DFT (PBEsol) run on Sr5CaSnGeO2 (Amm2) finished: mean interatomic distance between calcium and its 2 nearest neighbouring atoms = 2.367 Å